According to r2SCAN meta-GGA, Hf2ScBa3O9 in P-3m1, No. 164 has an average Bader volume of Ba of 22.4 Å³, an average Bader volume of Sc of 8.2 Å³, an average Bader volume of Hf of 9.7 Å³ and an average Bader volume of O of 13.8 Å³.